First-principles data

compound & system & method & interatomic distance of the newly created C-O bond in the reaction product [Å] & interatomic distance of the newly created H-O bond in the reaction product [Å] \\
\hline
hydroxylated HfO2 (monoclinic) (-111), 2.3 terminal + 2.3 bridging OH/nm^2 & reaction O-Hf(NEtMe)3* + O3 → O-Hf(NEtMe)2(NMeCHMe-OOOH)* (oxidant's insertion; following O-H* + Hf(NEtMe)4 → O-Hf(NEtMe)3* + HNEtMe; the grafted Hf is bonded to two O of the surface), surface cell area 1.31 nm² & r2SCAN+rVV10 & 1.46 & 0.99 \\